Simulation summary

tetragonal NiAg₂Al₃ in P4/mmm, No. 123 was studied in PET-OMat-S (machine-learned potential), where its E_f equals -0.23 eV/atom. Within DFT-PBEsol, a (100) slab of orthorhombic VWN₂ in Imm2, No. 44 (t_film = 4.2 Å) is found to have an average nearest-neighbor distance ⟨dNN⟩ of 2.010 angstrom, a vertical distance between the film's topmost and bottommost nuclei of 2.639 angstrom and a closest atom–atom distance of 1.976 angstrom. Within DFT-PBEsol, a (110)-oriented slab of disilicon dinitride oxide (Si₂N₂O) (thickness ~9 Å, Sb replacing the outermost N atoms) is found to have an electron affinity (EA) of 4.32 eV. Within PET-OMat-S (machine-learned potential), monoclinic IrCoSi₂ in P2₁, No. 4 is found to have a lowest Γ-point phonon frequency excluding acoustic modes (imaginary reported as negative) of 86.50 1/cm. A two-dimensional (2D) nanosheet of Cr₂AsPS₈ was studied in DFT-r2SCAN, where its valence band maximum below the vacuum level equals 6.23 eV. Within DFT-r2SCAN, monoclinic Ga₃AlN₄ in Cm, No. 8 is found to have a conduction-band effective mass of 0.22 mₑ. Within DFT-PBE, the (001) surface of MoSi in P213 (4.9 Å film) is found to have an electronic density of states near the Fermi level (within about 0.2 eV) of 0.619 states/eV per atom. A (10-10) slab of trigonal MgZn₅O₆ in P31m, No. 157 (t_film = 9.9 Å) was studied in HSE06@PBE, where its electron affinity (EA) equals 4.51 eV. Within PET-OMAD-S (machine-learned potential), trigonal CaMgTe₂ in P3m1, No. 156 is found to have a compression modulus of 27 GPa. Zr2SnGeO8 in I-42m was studied in MACE-MPA-0 (machine-learned potential) (remark: doubtful: the cell and its end members may not have kept one structure), where its energy of mixing ΔE_mix (reference states: Zr₃GeO₈ and Sn₃GeO₈, both in space group I-42m) equals 18.76 meV/atom. The (001) surface of Ge in P43212 (8.8 Å film, hydrogen-capped) was studied in DFT-r2SCAN, where its electron affinity (EA) equals 3.64 eV. tetragonal AgCuIn₂S₄ in I-4, No. 82 was studied in MACE-MPA-0 (machine-learned potential), where its V/N equals 23.6 A^3/atom.